Computed values

Within HSE06 on r2SCAN geometries, an In atom (bonded to 5 O; 3.99 Å from the defect) at an O vacancy holding one H (charge +1; as H on metal; the missing O was bonded to 1 Ga and 3 Zn; nearest metals Ga at 1.7 Å, Zn at 2.0 Å, Zn at 2.3 Å, Zn at 2.6 Å and Ga at 3.8 Å) in low-density amorphous InGaZnO4 (4.75 g/cm³) (remark: such values missed their lab check, which had only other elements; a learned potential made the glass) is found to have a quadrupole coupling C_Q of ¹¹⁵In of 254 MHz.